crystal  symmetry  case  functional  remark  total spin magnetic moment of the cell [Bohr magnetons]  highest spin magnetic moment among all atomic sites [Bohr magnetons]
GeSi2N4  #6  carbon substitutional on nitrogen (C(N)) (site 4 of 8), 1/16 substitution  PBEsol  -  1  0.367
ordered Hf0.5Zr0.5O2  #115  neutral vacancy on the zirconium sublattice (V(Zr)), 24-atom supercell  PBEsol  -  4  0.552
Cs2CuF6  Fm-3m  Rb substituting for Cs, 25% Rb  PBEsol  -  2  0.464
M'-type yttrium tantalate  -  hafnium substitutional on tantalum (Hf(Ta)), 1/4 substitution  MS2  -  1  0.253
MgTiN2  #62  vanadium substitutional on titanium, x_V = 12.5%  mBJ  -  1  0.841
ordered W0.5Mo0.5O3  #99  nitrogen substitutional on oxygen (N(O)) (next to 1 W), x_N = 4.17%  PBE  -  1.001  0.572
Y2H6P3F3  #150  neutral vacancy on the hydrogen sublattice (V(H)), 42-atom supercell  PBEsol  -  1  0.641
beryllium chloride (BeCl2)  #15  sulfur substitutional on chlorine (S(Cl)), 1/20 substitution  rev-vdW-DF2  doubtful: it relaxed to a cell whose proportions differ from the given one's by over 8%  1  0.497
ordered Hf0.5Ti0.5O2  #18  niobium substitutional on titanium (Nb(Ti)), 1/4 substitution  r²SCAN  -  1  0.370
InAl5N6  #156  carbon substitutional on nitrogen (C(N)) (site 4 of 6), 1/24 substitution  PBEsol  doubtful: the moment doesn't fit the electron count, so bands are partly filled on this k-mesh  0.741  0.214
aluminum monosulfide (AlS)  #186  iodine substitutional on sulfur (I(S)) (site 1 of 4), 1/24 substitution  PBE+D3(BJ)  doubtful  0.371  0.013
CdInAlO4  #160  neutral vacancy on the cadmium sublattice (V(Cd)), 28-atom supercell  PBE  -  2  0.345